DFT results

Calculations on MoNb3Ru(010) surface [Cmcm] (16.1-Å-thick slab) with PET-OMat-S (machine-learned potential) yield a surface energy of 2.73 J m⁻².
Calculations on BaPtSr [P3m1] with DFT-PBEsol yield an elastic constant C33 of 21.36 GPa, an elastic constant C44 of 4.32 GPa, a Poisson's ratio (Voigt–Reuss–Hill average) of 0.313, an isotropic aggregate VP of 2.159 km s⁻¹, a polycrystalline transverse sound velocity of 1.126 km s⁻¹ and a Debye temperature from elastic constants of 109.6 K.
Calculations on NbTa10(001) surface [C2/m] (21.3-Å-thick slab) with DFT-PBEsol yield an electronic DOS in a window of about ±0.2 eV centered on the Fermi energy of 1.217 states/eV per atom.
Experimentally, PSe3Sn (P21/c) has a band gap of 1.73 eV (single crystal). Calculations on PSe3Sn [P2_1/c] with DD-r2SCANH yield a calculated widest gap in the density of states around EF of 2.549 eV and a calculated ε(lowest unoccupied) − ε(highest occupied) of 2.549 eV.
With DFT-PBEsol, we obtain for Ba2S3Sr(100) surface [Immm] (11.0-Å-thick slab) a valence band maximum below the vacuum level of 3.79 eV.
With DFT-r2SCAN, we obtain for Hf2N8Sc3Ti3 [C2/m] an electronic DOS in a window of about ±0.4 eV centered on the Fermi energy of 0.335 states/eV per atom and a mixing enthalpy with respect to R-3m Sc3Hf5N8 and R-3m Sc3Ti5N8 of 14.51 meV per atom.
With DFT-HSE06, we obtain for IrScTi(100) surface [Pnma] (9.7-Å-thick slab) a calculated VBM–CBM gap of 0.00 eV.
Calculations on a neutral Al vacancy (site 5 of 6) in Al6PAs3Sb2 [P3m1] (48-atom cell) with DFT-r2SCAN yield a calculated ε(lowest unoccupied) − ε(highest occupied) of 0.000 eV.
Calculations on Pt2Ta [Pnma] with EAM (force field) (remark: doubtful: it relaxed to a cell whose proportions differ from the given one's by over 8%) yield a Hill shear modulus of 34.27 GPa, an E_VRH of 96.42 GPa, a Poisson's ratio (Voigt–Reuss–Hill average) of 0.407, an isotropic aggregate VP of 3.372 km s⁻¹, a polycrystalline transverse sound velocity of 1.336 km s⁻¹ and a Debye temperature from elastic constants of 177.1 K.
Calculations on AgCuNiSn [Ama2] with HSEsol yield an electronic DOS in a window of about ±0.2 eV centered on the Fermi energy of 0.283 states/eV per atom.
Calculations on a V_{Co}^{×} center in Al4CoPtRu2 [Cmmm] (32 atoms per supercell) with DFT-PBEsol yield an electronic DOS in a window of about ±0.4 eV centered on the Fermi energy of 0.457 states/eV per atom, a total spin moment ms of the cell of 0.000 μB and a largest atomic spin magnetic moment of 0.000 μB.
Calculations on a neutral Hf vacancy (site 1 of 3) in Hf5CuZn4 [P4/mmm] (40-atom cell, from the pure elements) with PET-OMat-S (machine-learned potential) yield an energy of formation of 1.53 eV.
Calculations on a V_{Ga}^{×} center in Ga2In4P3Sb3 [C2] (24-site supercell, all Δμ = 0 relative to the elemental phases) with DFT (LDA) (remark: doubtful: it includes the strain energy of another functional's geometry) yield an energy of formation of 2.61 eV.
Calculations on a Pb_{Al} center (site 1 of 3) in AgAl5 [P-3m1] (on 1 of 20 sublattice sites) with DFT-PBEsol yield a substitution energy E_sub of 1.45 eV.
Calculations on CuFePt [Imm2] with LDA (VWN) yield an electronic DOS in a window of about ±0.2 eV centered on the Fermi energy of 0.637 states/eV per atom, a Fermi-surface average of vF of 4.130 10⁵ m/s, a spin polarization near the Fermi level of -47.47 % and a largest atomic spin magnetic moment of 2.858 μB.
With DFT-HSE06, we obtain for PbSnTe2(11-20) surface [R-3m] (9.0-Å-thick slab) a calculated VBM–CBM gap of 1.08 eV.